r2SCAN ΔSCF on r2SCAN+rVV10 geometries gives an N atom (in C9H22N3, which has no bond to the surface; bonded to 3 C) of reacted N,N'-diisopropyl-N'',N''-dimethylguanidine (turned into C9H22N3 (with H from the slab, with no bond to the surface)) on α-cristobalite SiO2(101) with 4.9 single silanols per nm² (coverage 0.61 per nm²) (remark: its lab check passed, but had no case like this; other products may be lower) a BE(N 1s) relative to E<sub>vac</sub> of the surface prior to adsorption (single-line experimental calibration) of 406.06 eV.

HSE06 ΔSCF on r2SCAN+rVV10 geometries predicts that a surface N atom (bonded to 2 H and Si, and to Al of the adsorbate; donating an H bond to N; 0.1 Å above the adsorbate-free surface's top heavy atom) beside intact adsorbed Al(NMe2)3 on (0001) surface of β-Si<sub>3</sub>N<sub>4</sub> with NH<sub>2</sub> and NH coverages of 6.0 and 6.0 nm⁻² (coverage 0.67 per nm²) (remark: its lab check passed, but had no case like this) has a BE(N 1s) relative to E<sub>vac</sub> of the surface prior to adsorption (single-line experimental calibration) of 402.99 eV and a N 1s chemical shift referenced to the substrate's own N 1s line of 2.55 eV.